amorphous HfO<sub>2</sub> sandwiched between Ti<sub>3</sub>AlC(001) electrodes, O atom (bonded to 4 Hf at 2.09 to 2.49 Å; 3.9 Å from the defect's centre; 4.2 Å into the amorphous HfO2 from the electrode's outer plane) at interstitial O (1.2 Å outside the electrode's outer plane) in a stack | LAK ΔSCF on r²SCAN geometries (remark: atoms' shifts narrowly missed their lab check; one small model of the interface; includes a wider rearrangement of the stack; the stack's own moments are left out; the oxide's binding energies are probably too high) | O 1s BE (vs. E<sub>F</sub>, calibrated to one measured line): 531.55 eV
fluorinated monoclinic HfO<sub>2</sub>(-111) surface (18.3 F/nm²), O atom (bonded to C and Si, and to Hf of the surface; one of 2 alike) of intact adsorbed Si(OEt)4, θ = 0.76 nm⁻² | PBEsol ΔSCF on r²SCAN+rVV10 geometries (remark: its lab check passed, but had no case like this; the surface is metastable, as it has a lower form; a bond of the surface opens) | E<sub>B</sub>(O 1s) (adsorbate-free surface E<sub>vac</sub> = 0, calibrated to one experimental line): 539.97 eV | ΔBE(O 1s) vs. the substrate peak: 2.14 eV
hydroxylated m-ZrO<sub>2</sub>(-111) at a bridging OH coverage of 4.5 nm⁻², surface O atom (bonded to H, and to C of the adsorbate; 1.3 Å above the adsorbate-free surface's top heavy atom) beside reacted CF2 (split into CHFO (with OH from the slab, on Zr) and F (on Zr)), θ = 0.75 nm⁻² | PBEsol ΔSCF on r²SCAN+rVV10 geometries (remark: its lab check passed, but had no case like this; other products may be lower; less sure, as electrons probably drifted into a level that the hole pulls down) | E<sub>B</sub>(O 1s) (adsorbate-free surface E<sub>vac</sub> = 0, calibrated to one experimental line): 540.54 eV | ΔBE(O 1s) vs. the substrate peak: 5.71 eV
Pd(111) (clean surface), O atom (bonded to H and C) of intact adsorbed HCOOH, θ = 0.95 nm⁻² | PBEsol ΔSCF on r²SCAN+rVV10 geometries | O 1s binding energy (referenced to the Fermi level, calibrated to one measured line): 533.00 eV
TiN(111) with a full NH adlayer extending the nitrogen sublattice, O atom (bonded to H and C; accepting an H bond from N, donating an H bond to O) of intact adsorbed hexafluoroacetylacetone (enol), θ = 1.08 nm⁻² | r²SCAN ΔSCF on r²SCAN+rVV10 geometries (remark: its lab check passed, but had no case like this; an idealized termination; a bond of the surface opens) | O 1s binding energy (referenced to the Fermi level, calibrated to one measured line): 533.57 eV
α-cristobalite SiO2(101) with 2.4 OSiMe3 and 2.4 OH per nm², surface O atom (bonded to H and Si, and to B of the adsorbate; 3.3 Å below the adsorbate-free surface's top heavy atom) beside intact adsorbed BH3, coverage 0.61 per nm² | HSE06 ΔSCF on r²SCAN+rVV10 geometries (remark: its lab check passed, but had no case like this; one of several forms of this termination; at best metastable, as a reacted form is lower) | E<sub>B</sub>(O 1s) (adsorbate-free surface E<sub>vac</sub> = 0, calibrated to one experimental line): 539.25 eV | ΔBE(O 1s) vs. the substrate peak: 2.02 eV
hydroxylated anatase TiO2(001), with 4.7 terminal OH per nm², surface O atom (bonded to H and Ti, and to Ti of the adsorbate; donating an H bond to O; 0.1 Å above the adsorbate-free surface's top heavy atom) beside reacted Ti(NMe2)4 (turned into C8H25N4Ti (with H from the slab, on O)), coverage 0.78 per nm² | HSE06 ΔSCF on r²SCAN+rVV10 geometries (remark: its lab check passed, but had no case like this; the real surface's full reconstruction is left out; other products may be lower) | E<sub>B</sub>(O 1s) (adsorbate-free surface E<sub>vac</sub> = 0, calibrated to one experimental line): 536.37 eV | ΔBE(O 1s) vs. the substrate peak: 0.61 eV
monoclinic HfO2(010) between TiN(001) electrodes, added O atom (bonded to 5 Ti at 2.09 to 2.22 Å; 2.3 Å into the electrode from the electrode's outer plane) at interstitial O (2.3 Å into the electrode from the electrode's outer plane) in a stack | LAK ΔSCF on r²SCAN geometries (remark: atoms' shifts narrowly missed their lab check; one small model of the interface; the stack has a lower, rebuilt form; includes a wider rearrangement of the stack; atoms move off their sites) | O 1s BE (vs. E<sub>F</sub>, calibrated to one measured line): 530.97 eV
hydroxylated wurtzite ZnO(0001), with 5.6 bridging OH per nm², surface O atom (bonded to H and 2 Zn; 0.2 Å above the adsorbate-free surface's top heavy atom; one of 2 alike) beside the adsorbed product of the step O-H* + AlMe2(OiPr) → O-AlMe(OiPr)* + CH4, coverage 0.92 per nm² | HSE06 ΔSCF on r²SCAN+rVV10 geometries (remark: its lab check passed, but had no case like this; the slab has an unscreened polarization field; the slab's own field lowers the top's lines by roughly 0.2 eV against the substrate's; the product may have lower forms) | E<sub>B</sub>(O 1s) (adsorbate-free surface E<sub>vac</sub> = 0, calibrated to one experimental line): 534.14 eV | ΔBE(O 1s) vs. the substrate peak: 1.03 eV
bare hexagonal La<sub>2</sub>O<sub>3</sub>(0001) surface, surface O atom (bonded to H and 3 La; 0.5 Å above the adsorbate-free surface's top heavy atom) beside reacted HF (split into F (on La) and H (on O)), θ = 0.83 nm⁻² | r²SCAN ΔSCF on r²SCAN+rVV10 geometries (remark: its lab check passed, but had no case like this; other products may be lower; a little less sure, as it converged slowly) | E<sub>B</sub>(O 1s) (adsorbate-free surface E<sub>vac</sub> = 0, calibrated to one experimental line): 535.87 eV
non-crystalline InGaZnO<sub>4</sub> carrying 6.9 OH per nm² of surface, O atom (in C6H15O3Ti; bonded to C and Ti, and to Ga of the surface) of the adsorbed product of the step O-Ti(OiPr)3* + H2O → O-Ti(OH)(OiPr)2* + iPrOH (earlier: Ti(OiPr)4 binds at O-H and loses OiPr as iPrOH), θ = 0.86 nm⁻² | r²SCAN ΔSCF on r²SCAN+rVV10 geometries (remark: its lab check passed, but had no case like this; one small patch, and a learned potential made the glass; the surface is metastable, as it has a lower form; the product may have lower forms) | E<sub>B</sub>(O 1s) (adsorbate-free surface E<sub>vac</sub> = 0, calibrated to one experimental line): 536.52 eV | ΔBE(O 1s) vs. the substrate peak: 1.97 eV | initial-state part of BE(O 1s) − BE(substrate O 1s): 1.10 eV | screening component of the substrate-referenced oxygen 1s binding-energy shift: 0.87 eV
silicon (111) surface with one OH bonded to every outermost atom, surface O atom (bonded to H and Si, and to Zr of the adsorbate; donating an H bond to Cl; level with the adsorbate-free surface's top heavy atom) beside reacted ZrCl4 (split into Cl3Zr (on O) and Cl (with no bond to the surface)), θ = 0.87 nm⁻² | r²SCAN ΔSCF on r²SCAN+rVV10 geometries (remark: its lab check passed, but had no case like this; an idealized termination; other products may be lower) | E<sub>B</sub>(O 1s) (adsorbate-free surface E<sub>vac</sub> = 0, calibrated to one experimental line): 536.43 eV
amorphous Si2N2O with 1.7 NH2, 3.4 OH and 3.4 NH per nm², O atom (bonded to C, and to Si of the surface; accepting an H bond from O) of intact adsorbed butanal, coverage 0.85 per nm² | PBEsol ΔSCF on r²SCAN+rVV10 geometries (remark: its lab check passed, but had no case like this; one small patch, and a learned potential made the glass; the surface is metastable, as it has a lower form) | E<sub>B</sub>(O 1s) (adsorbate-free surface E<sub>vac</sub> = 0, calibrated to one experimental line): 536.97 eV | ΔBE(O 1s) vs. the substrate peak: 0.63 eV
Ir(111), with a quarter layer of O in fcc hollows (2×2), surface O atom (bonded to Ir, and to Nb of the adsorbate; 0.9 Å above the adsorbate-free surface's top heavy atom) beside reacted NbCl5 (split into Cl4Nb (on Ir and O) and Cl (on Ir)), coverage 0.98 per nm² | r²SCAN ΔSCF on r²SCAN+rVV10 geometries (remark: its lab check passed, but had no case like this; other products may be lower) | O 1s binding energy (referenced to the Fermi level, calibrated to one measured line): 529.85 eV
amorphous Al2O3 with 7.2 OH per nm², O atom (in H2O; bonded to 2 H, and to Al of the surface; donating 2 H bonds to O) of reacted OH (turned into H2O (with H from the slab, on Al)), coverage 0.90 per nm² | r²SCAN ΔSCF on r²SCAN+rVV10 geometries (remark: its lab check passed, but had no case like this; one small patch, and a learned potential made the glass; the surface is metastable, as it has a lower form; other products may be lower) | E<sub>B</sub>(O 1s) (adsorbate-free surface E<sub>vac</sub> = 0, calibrated to one experimental line): 538.03 eV | ΔBE(O 1s) vs. the substrate peak: 2.00 eV | initial-state part of BE(O 1s) − BE(substrate O 1s): 1.02 eV | screening component of the substrate-referenced oxygen 1s binding-energy shift: 0.98 eV
monoclinic HfO2(010) between Pt(111) electrodes, added O atom (bonded to 1 Pt at 2.00 Å and 2 Hf at 2.06 to 2.07 Å; 1.9 Å into the monoclinic HfO2(010) from the electrode's outer plane) at interstitial O (1.9 Å into the monoclinic HfO2(010) from the electrode's outer plane) in a stack | r²SCAN ΔSCF (remark: atoms' shifts narrowly missed their lab check; one small model of the interface; the oxide's binding energies are probably too high) | O 1s BE (vs. E<sub>F</sub>, calibrated to one measured line): 529.38 eV
Mo(110)-(2×1)-O (θ = 1/2, 3-fold hollow sites), surface O atom (bonded to 3 Mo, and to W of the adsorbate; 0.2 Å above the adsorbate-free surface's top heavy atom) beside intact adsorbed WCl5, θ = 0.89 nm⁻² | PBEsol ΔSCF on r²SCAN+rVV10 geometries (remark: its lab check passed, but had no case like this; partly dissociated, with a bond stretched by over 18%; at best metastable, as a reacted form is lower) | O 1s binding energy (referenced to the Fermi level, calibrated to one measured line): 531.35 eV
non-crystalline Ta<sub>2</sub>O<sub>5</sub> carrying 4.7 OH per nm² of surface, O atom (in C8H20N2OTa; bonded to H and Ta) of the adsorbed product of the step O-Ta(NtBu)(NEt2)2* + H2O → O-Ta(NtBu)(NEt2)(OH)* + HNEt2 (earlier: Ta(NtBu)(NEt2)3 binds at O-H and loses NEt2 as HNEt2), θ = 0.79 nm⁻² | r²SCAN ΔSCF on r²SCAN+rVV10 geometries (remark: its lab check passed, but had no case like this; one small patch, and a learned potential made the glass; the surface is metastable, as it has a lower form; the product may have lower forms) | E<sub>B</sub>(O 1s) (adsorbate-free surface E<sub>vac</sub> = 0, calibrated to one experimental line): 536.95 eV | ΔBE(O 1s) vs. the substrate peak: 1.72 eV | initial-state part of BE(O 1s) − BE(substrate O 1s): 0.28 eV | screening component of the substrate-referenced oxygen 1s binding-energy shift: 1.44 eV
dimerized Ge(100) (2×1) fully covered by OH/H pairs, one per dimer, with the OH groups in line along one side of the row, surface O atom (bonded to H and Ge, and to Mo of the adsorbate; donating an H bond to O; 0.1 Å below the adsorbate-free surface's top heavy atom) beside intact adsorbed MoO2Cl2, θ = 0.78 nm⁻² | HSE06 ΔSCF on r²SCAN+rVV10 geometries (remark: its lab check passed, but had no case like this) | E<sub>B</sub>(O 1s) (adsorbate-free surface E<sub>vac</sub> = 0, calibrated to one experimental line): 536.82 eV
AlN(0001) with three OH and one H<sub>2</sub>O per four outermost Al atoms, one on each, O atom (in C2H3O2; bonded to C; accepting 2 H bonds from O) of reacted acetic acid (split into C2H3O2 (on Al) and H (on O)), θ = 1.00 nm⁻² | r²SCAN ΔSCF on r²SCAN+rVV10 geometries (remark: its lab check passed, but had no case like this; the slab has an unscreened polarization field; the surface is metastable, as it has a lower form; the slab's own field lowers the top's lines by roughly 0.55 eV against the substrate's; other products may be lower) | E<sub>B</sub>(O 1s) (adsorbate-free surface E<sub>vac</sub> = 0, calibrated to one experimental line): 537.01 eV
hydroxylated (111) surface of bixbyite-type In<sub>2</sub>O<sub>3</sub> with a bridging OH coverage of 3.4 nm⁻², surface O atom (bonded to 3 In, and to In of the adsorbate; 0.4 Å below the adsorbate-free surface's top heavy atom) beside the adsorbed product of the step O-InMe2* + O3 → O-InMe(CH2-OOOH)* (earlier: InMe3 binds at O-H and loses Me as CH4), θ = 0.56 nm⁻² | r²SCAN ΔSCF on r²SCAN+rVV10 geometries (remark: its lab check passed, but had no case like this; the product may have lower forms) | E<sub>B</sub>(O 1s) (adsorbate-free surface E<sub>vac</sub> = 0, calibrated to one experimental line): 534.26 eV | ΔBE(O 1s) vs. the substrate peak: 0.39 eV | initial-state part of BE(O 1s) − BE(substrate O 1s): 0.34 eV | screening component of the substrate-referenced oxygen 1s binding-energy shift: 0.05 eV
MgO with a hydroxylated (111) face carrying bridging OH at an areal density of 13.1 nm⁻², surface O atom (bonded to 3 Mg, and to Mg of the adsorbate; level with the adsorbate-free surface's top heavy atom) beside the adsorbed product of the step O-Mg(C5H5)* + O3 → O-Mg(C5H5O3)* (earlier: MgCp2 binds at O-H and loses Cp as CpH), θ = 1.09 nm⁻² | HSE06 ΔSCF on r²SCAN+rVV10 geometries (remark: its lab check passed, but had no case like this; the product may have lower forms) | E<sub>B</sub>(O 1s) (adsorbate-free surface E<sub>vac</sub> = 0, calibrated to one experimental line): 531.27 eV | ΔBE(O 1s) vs. the substrate peak: -0.82 eV
Pt(111) (clean surface), O atom (in OH; bonded to H, and to Pt of the surface; accepting an H bond from O) of reacted H2O2 (split into 2 × OH (on Pt)), θ = 0.94 nm⁻² | r²SCAN ΔSCF on r²SCAN+rVV10 geometries (remark: other products may be lower) | O 1s binding energy (referenced to the Fermi level, calibrated to one measured line): 529.88 eV
monoclinic HfO<sub>2</sub>(010) sandwiched between Mo(110) electrodes, O atom (bonded to 4 Hf at 2.09 to 2.21 Å; 2.6 Å from the defect's centre; 4.0 Å into the monoclinic HfO2(010) from the electrode's outer plane) at interstitial O (1.5 Å outside the electrode's outer plane) in a stack | LAK ΔSCF on r²SCAN geometries (remark: atoms' shifts narrowly missed their lab check; one small model of the interface; the oxide's binding energies are probably too high) | O 1s BE (vs. E<sub>F</sub>, calibrated to one measured line): 531.55 eV